Calculated properties

According to r2SCAN+rVV10, PtSn(10-10) on top of KCuO2(110) (remark: this method failed a lab check: work of separation) has a work of separation of 0.76 J/m2. At the r2SCAN+rVV10 level, the Au(111)/ruthenium diboride-type OsB2(110) interface shows a work of separation of 2.49 J/m2, a Wad (capped at 2γ_metal) of 2.45 J/m2, a contact angle θ of 0 deg and an interface distance d_int of 2.09 Å. At the r2SCAN+rVV10 level, Fm-3m CoSi2(110) on P6/mmm TiB2(10-11) shows a work of separation of 3.60 J/m2, a minimum atom–atom distance between film and substrate of 2.07 Å and a work function of CoSi2 minus that of TiB2 of 0.48 eV. According to r2SCAN+rVV10, the Au(111)/CuAl2-type Mo2B(101) interface has a work of separation of 3.17 J/m2, a contact angle θ of 0 deg and an interface distance d_int of 2.05 Å.